Calculated properties

According to TASK, a Ga vacancy near the interface of SiO2 on GaN(1-100) (4.3 Å into the GaN from interface 2, at a site bonded to 4 N) (remark: one site in one model; one charge is only metastable; the defect moves or rebonds away from this site; not converged with the cell's size; the same calculation in HSE06 missed its lab check) has a Fermi level position above the GaN VBM where the stable charge state changes between +4 and +3 of -0.60 eV.
At the binary-encounter-Bethe (BEB) theory on G0W0 levels//ωB97X-D3(BJ) level, gaseous CrCp(CO)(NO) (name: carbonyl(cyclopentadienyl)(nitrosyl)chromium) (remark: not checked against measurements; spin-contaminated) shows a peak electron-impact TICS of 22.1 Å² and a peak position of the electron-impact ionization cross section of 82 eV.